* TiN (100), bare, reaction Mo(cht)(CO)3 → Mo(cht)(CO)2* + CO* (and then CO leaves to the gas; Mo(cht)(CO)3 = tricarbonyl(cycloheptatriene)molybdenum) at a full inhibitor layer of acetylacetone (enol) (bound by Hacac → C5H7O2* + ½ H2; 3.4 per nm²), less one molecule per cell,, 1.78 nm² surface unit cell, gas-phase pressure of 10 Pa: transition-state theory on r2SCAN+rVV10 (remark: not checked against measurements; a spectator ligand has slipped on or left its metal; with estimated vibrations) log10(k_des/s⁻¹) of the gaseous product at 250 °C 6.8, log10 of the probability of reaction per gas-surface collision at 250 °C -11.7
* Cu (111), bare, reaction [C3H7O]* + Hf(NMe2)4 → NMe2* + [C3H7O]Hf(NMe2)3 (Hf(NMe2)4 = tetrakis(dimethylamido)hafnium) at a full inhibitor layer of isopropanol (bound by iPrOH → C3H7O* + ½ H2; 3.4 per nm²), less one molecule per cell,, 1.48 nm² surface unit cell, gas-phase pressure of 10 Pa: transition-state theory on optB88-vdW//r2SCAN+rVV10 (remark: not checked against measurements; from a constrained structure, not a true saddle; the products lie above the transition state; the top may be a constrained point on the way into the layer; with estimated vibrations) Arrhenius activation energy of the surface reaction starting from the adsorbed state at 250 °C 0.86 eV, log k (base 10, k in s⁻¹) for the surface reaction from the adsorbed state at 250 °C 1.6, decadic logarithm of the reverse reaction rate constant, k in s⁻¹, at 250 °C 3.6, log10 of the probability of reaction per gas-surface collision at 250 °C -7.6
* bare W(110), reaction Y(MeCp)3 → C18H20Y* + H* (by C-H scission; Y(MeCp)3 = tris(methylcyclopentadienyl)yttrium), 1.13 nm² cell, gas at 10 Pa: transition-state theory on r2SCAN+rVV10 (remark: this method missed its lab check on sticking probabilities; crowded by its periodic images; the adsorbed molecule has a nearly broken bond) Arrhenius activation energy of the surface reaction starting from the adsorbed state at 250 °C 0.04 eV, log₁₀ of the Arrhenius prefactor for the surface reaction starting from the adsorbed state, in s⁻¹, at 250 °C 13.4, log k (base 10, k in s⁻¹) for the surface reaction from the adsorbed state at 250 °C 12.9
* clean a-Al2O3 surface, tricarbonyl(trimethylenemethane)ruthenium adsorbed on a full inhibitor layer of aniline (bound by aniline → C6H6N* + H*; 2.7 per nm²), 1.11 nm² surface unit cell, gas-phase pressure of 10 Pa: transition-state theory on rev-vdW-DF2//r2SCAN+rVV10 (remark: not checked against measurements; one patch of a glass that a learned potential made; with estimated vibrations) lg θ_eq for molecular adsorption at 250 °C, with no reactions considered -6.1
* Ru (10-10), bare, bis(ethylcyclopentadienyl)ruthenium adsorbed on a full inhibitor layer of (dimethylamino)trimethylsilane (bound by SiMe3(NMe2) → SiC5H14N* + ½ H2; 2.2 per nm²), 0.92 nm² of surface per supercell: r2SCAN+rVV10 (remark: its electronic state is in doubt; r2SCAN+rVV10's magnetism here may be an artefact) smallest adsorbate–inhibitor H–H separation 2.21 Å, Ru height of the precursor above the pristine layer's top heavy atom 0.3 Å, net Bader charge on the adsorbed molecule -0.01 e
* amorphous SiO2 with 4.1×10¹⁴ OH/cm², H2O adsorbed on a full inhibitor layer of octylphosphonic acid (bound by OctPO3H2 + OH* → PC8H18O3* + H2O; 4.1 per nm²), 1.45 nm² of surface per supercell: r2SCAN+rVV10 (remark: this method missed its lab check on layers' densities and losses; one patch of a glass that a learned potential made; the reference surface relaxed to a lower form; the slab has a lower form) ΔE_ads for the molecularly adsorbed state (negative = stable) -0.94 eV
* monoclinic HfO2(-111) chlorinated to 2.3 Cl/nm² at terminal sites and 6.9 Cl/nm² at bridging sites, reaction Cl* + Hf(NMe2)4 → NMe2* + HfCl(NMe2)3 (Hf(NMe2)4 = tetrakis(dimethylamido)hafnium), 1.31 nm² surface unit cell, gas-phase pressure of 10 Pa: transition-state theory on r2SCAN+rVV10 (remark: not checked against measurements; includes the strain of a crowded layer) E_a for desorption of the gaseous product (Arrhenius, 250 °C) 0.51 eV, log10(ν_des / s⁻¹) of the gaseous product at 250 °C 17.9, log10(k_des/s⁻¹) of the gaseous product at 250 °C 12.9
* rutile SnO2(110) terminated by 4.7 terminal and 4.7 bridging OH groups per nm², reaction O-H* + Ru(tmm)(CO)3 → O-Ru(CO)3(tmm·H)* (Ru(tmm)(CO)3 = tricarbonyl(trimethylenemethane)ruthenium) at a full inhibitor layer of (dimethylamino)trimethylsilane (bound by SiMe3(NMe2) + H* → SiC3H9* + C2H7N; 2.3 per nm²), 1.29 nm² surface unit cell, gas-phase pressure of 10 Pa: transition-state theory on rev-vdW-DF2//r2SCAN+rVV10 (remark: not checked against measurements; from a constrained structure, not a true saddle; other bonds change too; sensitive to the slab's thickness; the final products' energy is unknown; with estimated vibrations) log10(r_net / s⁻¹) per site at 150 °C, competing reactions neglected -40.9, log10(r_net / s⁻¹) per site at 250 °C, competing reactions neglected -33.2, log10(r_net / s⁻¹) per site at 350 °C, competing reactions neglected -28.0
* Mo (110), bare, reaction Al(iBu)3 → C12H26Al* + H* (by C-H scission; Al(iBu)3 = triisobutylaluminium) at a full inhibitor layer of butanethiol (bound by BuSH → C4H9S* + ½ H2; 5.9 per nm²), less one molecule per cell,, 1.54 nm² of surface per supercell: rev-vdW-DF2//r2SCAN+rVV10 (remark: not checked against measurements) final-state energy with products adsorbed, relative to reactants at infinite separation 0.29 eV
* hydroxylated hexagonal La2O3(0001) slab with a surface OH concentration of 10.0 nm⁻², reaction [C4H9S]* + Hf(NMe2)4 → NMe2* + [C4H9S]Hf(NMe2)3 (Hf(NMe2)4 = tetrakis(dimethylamido)hafnium) at a full inhibitor layer of butanethiol (bound by BuSH + OH* → C4H9S* + H2O; 5.8 per nm²), less one molecule per cell,, 1.20 nm² surface unit cell, gas-phase pressure of 10 Pa: transition-state theory on r2SCAN+rVV10 (remark: not checked against measurements; from a constrained structure, not a true saddle; other bonds change too; the final products' energy is unknown; the slab has a lower form; the surface has many forms, and lower ones may exist; with estimated vibrations) log10(r_net / s⁻¹) per site at 150 °C, competing reactions neglected -48.6, log10(r_net / s⁻¹) per site at 250 °C, competing reactions neglected -40.9, log10(r_net / s⁻¹) per site at 350 °C, competing reactions neglected -35.6
* Si(100)-(2×1), with one H on each dimer atom, carrying the product of Si-H* + Ru(cymene)(chd) → Si-Ru(cymene)(chd·H)*, reaction Ru(cymene)(chd·H)* + H2 → RuH(cymene)* + chd·H2, 1.18 nm² of surface per supercell: optB88-vdW//r2SCAN+rVV10 (remark: not checked against measurements; the precursor's own reaction is doubtful) energy of the separated products relative to the separated reactants -0.20 eV
* a-Si3N4 slab terminated by NH2 (4.3 nm⁻²) and NH (4.3 nm⁻²), reaction [C7H5O2]* + MoO2Cl2 → Cl* + [C7H5O2]MoO2Cl at a full inhibitor layer of benzoic acid (bound by PhCOOH + NH2* → C7H5O2* + NH3; 4.3 per nm²), less one molecule per cell,, 1.16 nm² of surface per supercell: r2SCAN+rVV10 (remark: not checked against measurements; its edge-sharing tetrahedra may be unusually reactive; one patch of a glass that a learned potential made; the slab has a lower form) final-state energy with products adsorbed, relative to reactants at infinite separation 0.04 eV
* amorphous InGaZnO4 with 6.9×10¹⁴ OH/cm², RuO4 adsorbed, 1.16 nm² of surface per supercell: transition-state theory on r2SCAN+rVV10 (remark: not checked against measurements; one patch of a glass that a learned potential made; the slab has a lower form) Arrhenius E_des for intact molecular desorption at 250 °C 0.81 eV, log10 A (s⁻¹), molecular desorption, 250 °C 16.9, log10[k_des,mol (s⁻¹)] at 150 °C 7.2, log10[k_des,mol (s⁻¹)] at 250 °C 9.1, log10[k_des,mol (s⁻¹)] at 350 °C 10.3, log10[k_des,mol (s⁻¹)] at 450 °C 11.2